Calculated properties

compound  symmetry  functional  remark  result
RhAu2Zn2  Cmmm  DFT (r2SCAN)  -  formation enthalpy -0.30 eV per atom
Y3In2Te6  C2/m  r²SCAN+rVV10  -  dNN(Y–Te) 3.06 Å; dNN(In–Te) 3.21 Å
Cu2InGaS4  I-4  DFT (r2SCAN)  -  Ga quadrupolar coupling constant CQ (absolute value) 1.45 MHz; highest zero-field quadrupole resonance frequency of the Ga nuclei 0.723 MHz; S-site Vzz -6.85 ×10²¹ V/m²; ηQ(S) 0.77; S quadrupolar coupling constant CQ (absolute value) 11.5 MHz; highest zero-field quadrupole resonance frequency of the S nuclei 6.29 MHz
Sc2PdIn  P4/mmm  DFT (r2SCAN)  -  unscreened Drude plasma frequency ħω_p 4.41 eV; lowest bare plasma energy over all polarisations 3.92 eV; energy of the lowest plasmon mode 12.17 eV; localised surface plasmon Q factor (−ε1/ε2) for 633 nm light 0.07; total solar absorptance of an opaque surface 46 %; daylight transmittance of a 10 nm film 35 %
In2Ta3Te6  R32  r²SCAN+rVV10  -  Fermi-level density of states 0.37 per eV per atom
potassium sulfate (K2SO4)  Pnma  DFT (r2SCAN)  -  slope of Eg versus pressure 174 meV/GPa; calculated band-gap deformation potential dE_g/d ln V -6.00 eV; calculated dE_g^dir/d ln V -6.00 eV; bulk modulus B 34.5 GPa
La3Bi2Se  Immm  r²SCAN+rVV10  -  Bi 6p-band center vs. EF (occupied states) -2.35 eV; 4p orbital population per Se atom (occupied states) 4.6; Se 4p-band center vs. EF (occupied states) -4.19 eV
TaNbFe2  P4/mmm  DFT (r2SCAN)  -  formation enthalpy 0.01 eV per atom
La4CoIr  Cmmm  DFT (r2SCAN)  -  dNN(La–Co) 2.72 Å; dNN(La–Ir) 2.84 Å
Mg14ZnVO16  Pmmm  r²SCAN+U  -  Zn-site Vzz -0.98 ×10²¹ V/m²; ηQ(Zn) 0.92; Zn quadrupolar coupling constant CQ (absolute value) 2.89 MHz; highest zero-field quadrupole resonance frequency of the Zn nuclei 0.774 MHz; V-site Vzz -0.89 ×10²¹ V/m²; ηQ(V) 0.32
C15 GdPt2  -  DFT (r2SCAN)  -  Gd-site Vzz 0.00 ×10²¹ V/m²
CaHf3TiSe8  R-3m  r²SCAN+rVV10  -  5d orbital population per Hf atom (occupied states) 2.7; 3d orbital population per Ti atom (occupied states) 2.8; Ti 3d-band center vs. EF (occupied states) -2.34 eV; 4p orbital population per Se atom (occupied states) 4.7; Se 4p-band center vs. EF (occupied states) -3.72 eV
CsTbZnS3  Cmcm  hybrid DFT (HSE06)  4f levels left out  calculated direct band gap 3.64 eV
Mg8Pd2Au  C2/m  DFT (r2SCAN)  -  shear elastic modulus 22.9 GPa; Young's modulus (Y) 60.5 GPa; ν 0.32; mass per unit volume 4.80 g cm⁻³; bulk modulus B 51.9 GPa; universal elastic anisotropy (AU) 1.3
KAgNi2F6  P4/mmm  r²SCAN+U shifted to the HSE06 gap  -  photon energy at which the direct absorption coefficient reaches 1 μm⁻¹ 5.40 eV; calculated onset energy in excess of the band gap Eg 0.63 eV; photon energy at which the direct absorption coefficient reaches 10 μm⁻¹ 6.85 eV; 589 nm absorption coefficient due to k-conserving transitions 0.00 per μm; theoretical maximum power conversion efficiency of a 0.5 μm thick solar cell from direct absorption 0.0 %
CaAg2Zn2  I4/mmm  DFT (r2SCAN)  -  ε2^inter(0.5 eV) 93; ε2^inter(0.75 eV) 55; ε2^inter(1 eV) 37; ε2^inter(1.25 eV) 16; ε2^inter(1.5 eV) 14; ε2^inter(2 eV) 7.3